formula	symmetry	case	theory	remark	result
BaSrAl4O8	P-31m, no. 162	-	rMS-RPBEl	-	m_e* 0.40 mₑ
Zr3MoPt2	P4/mmm	-	PBEsol	-	average volume per atom 18.0 A^3/atom
Cd2Zn4SeS5	P1, no. 1	+3% strain applied along the [001] axis	SevenNet-l3i5+D3(BJ) (machine-learned potential)	-	strain energy per atom 3.770 meV per atom; uniaxial normal stress (compression negative) 1.899 GPa
BSe	R-3m, no. 166	-	rev-vdW-DF2	without LO-TO splitting	maximum zone-center phonon frequency (no LO-TO splitting) 1027 cm-1
Nb4Se3S5	Cm, no. 8	-	HSE06+D3(BJ)	-	E_form -1.11 eV atom⁻¹
W2IrPt	P4/mmm, no. 123	-	r2SCAN	-	average volume per atom 15.1 A^3/atom
ZnHfS3	R-3c, no. 167	-	LDA	-	average volume per atom 19.6 A^3/atom
Ag3LuBr6	R3	-	PBEsol	-	elastic modulus C33 49.97 GPa; elastic modulus C44 6.64 GPa; VRH Poisson's ratio 0.416; longitudinal sound velocity v_l (polycrystalline) 2.858 km/s; aggregate shear-wave velocity V_S 1.085 km/s; Debye temperature (elastic) 122.4 K
LiMgZrAu	F-43m	-	r2SCAN	-	hole eff. mass (directional harmonic avg.) 0.309 mₑ
SrCaSSe	R3m, no. 160	-	TM	-	theoretical lowest direct band-gap energy E_dir 2.886 eV
NaIrS2	R3m, no. 160	-	r2SCAN+D3(BJ)-ATM	-	mean clamped-ion dielectric constant 8.482; static refractive index n(0) averaged over directions 2.912
Cu3Ga3S3Te2Se	P31m, no. 157	-	r2SCAN	doubtful: it includes the strain energy of another functional's geometry	E_form -0.30 eV atom⁻¹